* monoclinic hafnium(IV) oxide, Y-F pair (Y_Hf–F_O), charge +1, spin 1/2, on the O site with 3 Hf at a mean 2.08 Å, about C1 symmetry, nucleus: Hf with 7 O at 2.04 to 2.25 Å, 3.49 Å from the atom with the most spin: DD-PBE0 on HSE06 geometries (remark: the isotropic part lacks core polarization) isotropic hyperfine coupling constant of ¹⁷⁷Hf -4.32 MHz, ¹⁷⁷Hf anisotropic hyperfine parameter b (A∥ = a + 2b) -0.06 MHz